Simulation summary

compound	symmetry	case	method	result
Mo	Im-3m	free-standing 1.1 nm thick (100) film, 7 atomic planes, ordered array of 10.1 H adatoms per nm² on the upper surface	r²SCAN	height of H above the film's highest atom 1.04 Å; shortest distance from adsorbed H to Mo 1.89 Å
NiSi	Pnma	free-standing 0.84 nm thick (001) film, 12 atomic layers, Si termination top and bottom, bulk-truncated d12(Si–Ni) = 0.59 Å, ordered H adatoms (5.9 nm⁻²) on the top face only	r²SCAN	height of H above the film's highest atom 1.43 Å; shortest distance from adsorbed H to Si 1.50 Å
Al3Sc	Pm-3m	free-standing 0.61 nm thick (100) film, 3 atomic layers, both faces Al-terminated, with 6 H atoms/nm² adsorbed in an ordered layer on the top face	r²SCAN	height of H above the film's highest atom 1.12 Å; shortest distance from adsorbed H to Al 1.80 Å
CoSi2	Fm-3m	free-standing 0.71 nm thick (100) film, 5 atomic layers, Si-terminated on both sides, ordered H adlayer of 7.1 atoms/nm² on the top surface	r²SCAN	height of H above the film's highest atom 1.42 Å; shortest distance from adsorbed H to Si 1.49 Å
CuAl2	I4/mcm	free-standing 0.57 nm thick (110) film, 5 atomic layers, both faces Al-terminated and cut 1.35 Å above the next Al layer, with 4.9 H atoms/nm² adsorbed in an ordered layer on the top face	r²SCAN	height of H above the film's highest atom 1.04 Å; shortest distance from adsorbed H to Al 1.78 Å